Computed values

Crystal; Space group; Case; Functional; Result
NaCl-type HgTe; -; -; r2SCAN+rVV10; "smallest principal plasma frequency ħω_p 6.38 eV; flat-surface solar absorptance 38 %; −ε′/ε″ (800 nm) 0.00"
NaCaPt2P2; P-6m2; wavelength: 633, thickness: 10; DFT (PBEsol); "smallest principal plasma frequency ħω_p 2.71 eV; reflectance at 633 nm 58 %; −ε′/ε″ (633 nm) 1.04; CIE 1976 lightness (L*) 81; color coordinate a* -5; b* 7"
NaLiBi2; Fm-3m; -; r2SCAN+rVV10; "smallest principal plasma frequency ħω_p 8.74 eV; flat-surface solar absorptance 4 %; −ε′/ε″ (800 nm) 10.53; intermediate-to-maximum principal plasma frequency ratio 1"
ScZrN2; R-3m; -; DFT (r2SCAN); "smallest principal plasma frequency ħω_p 6.32 eV; flat-surface solar absorptance 30 %; −ε′/ε″ (633 nm) 4.09; reflectance at 633 nm 83 %; reflectivity difference ΔR between polarisations at λ = 633 nm 13 points; intermediate-to-maximum principal plasma frequency ratio 1"
BeTeCl2; I-4m2; wavelength: 2480, thickness: 10; r2SCAN+rVV10; "smallest principal plasma frequency ħω_p 0.00 eV; transparency bandwidth above the lowest plasmon energy 3.17 eV; reflectance at 2480 nm 76 %; −ε′/ε″ (2480 nm) 4.05; CIE 1976 lightness (L*) 88; color coordinate a* 0.00"
K3BaMgSi; P4/nmm; wavelength: 633, thickness: 10; DFT (PBEsol); "smallest principal plasma frequency ħω_p 1.68 eV; reflectance at 633 nm 30 %; −ε′/ε″ (633 nm) 0.00; CIE 1976 lightness (L*) 62; color coordinate a* 2; b* -6"
Rh3Te2; Cmcm; -; DFT (r2SCAN); smallest principal plasma frequency ħω_p 3.06 eV
Li2PtH2; Immm; wavelength: 633, thickness: 10; DFT (r2SCAN); "smallest principal plasma frequency ħω_p 0.99 eV; intermediate-to-maximum principal plasma frequency ratio 0.80; transparency bandwidth above the lowest plasmon energy 0.00 eV; reflectance at 633 nm 63 %; −ε′/ε″ (633 nm) 2.30; CIE 1976 lightness (L*) 83"
LaRh3Ga2; P6/mmm; wavelength: 633, thickness: 10; r2SCAN+rVV10; "smallest principal plasma frequency ħω_p 3.43 eV; reflectance at 633 nm 59 %; −ε′/ε″ (633 nm) 0.02; CIE 1976 lightness (L*) 83; color coordinate a* -8; b* 14"
MgCu2Al; Fm-3m; wavelength: 250, thickness: 10; DFT (PBEsol); "smallest principal plasma frequency ħω_p 7.74 eV; intermediate-to-maximum principal plasma frequency ratio 1; reflectance at 250 nm 60 %; −ε′/ε″ (250 nm) 1.08; CIE 1976 lightness (L*) 88; color coordinate a* -3"
Ta2Si2CN4; P-3m1; wavelength: 633, thickness: 10; DFT (r2SCAN); "smallest principal plasma frequency ħω_p 0.28 eV; transparency bandwidth above the lowest plasmon energy 0.00 eV; reflectance at 633 nm 30 %; −ε′/ε″ (633 nm) 0.00; CIE 1976 lightness (L*) 56; color coordinate a* 4"
Ca2ZnTe; Fm-3m; -; r2SCAN+rVV10; "smallest principal plasma frequency ħω_p 5.65 eV; flat-surface solar absorptance 37 %; −ε′/ε″ (633 nm) 0.78; reflectance at 633 nm 57 %; visible light transmittance of a film 10 nm thick 61 %; reflectivity difference ΔR between polarisations at λ = 633 nm 0 points"